DFT results

Task: estimate the WC result for the (0001) surface of CrAl3 (space group P63/mmc) (6.8 Å film) (remark: doubtful: it includes the strain energy of another functional's geometry).
Answer: surface energy 1.28 J/m2

Task: estimate the HISS result for the Zr₂CoNi (010) surface (space group P2₁/m) (6.0 Å thick layer) (remark: doubtful: it includes the strain energy of another functional's geometry).
Answer: surface energy 2.10 J/m2

Q: What does r2SCAN+D3(BJ) give for the (11-20) surface of Sc5C (space group R-3m) (4.9 Å film) (remark: doubtful: it includes the strain energy of another functional's geometry)?
A: The surface energy is 1.73 J/m2.

Q: What does DFT-r2SCAN give for the YbNi₂P₂ (100) surface (space group I4/mmm) (11.5 Å thick layer)?
A: The surface energy is 1.56 J/m2.

Task: estimate the DFT-r2SCAN result for the CsKC₂ (010) surface (space group Pnma) (14.6 Å thick layer).
Answer: surface energy 0.30 J/m2

Task: estimate the SG4 result for the (001) surface of SbP5 (space group P21/m) (16.3 Å film) (remark: doubtful: it includes the strain energy of another functional's geometry).
Answer: surface energy 0.41 J/m2

Q: What does HISS give for the hexagonal C40 TiSi₂ (11-20) surface (3.9 Å thick layer) (remark: doubtful: it includes the strain energy of another functional's geometry)?
A: The surface energy is 1.98 J/m2.

Task: estimate the DFT-r2SCAN result for the TlNi₃O₆ (010) surface (space group C2/m) (4.2 Å thick layer).
Answer: surface energy 1.27 J/m2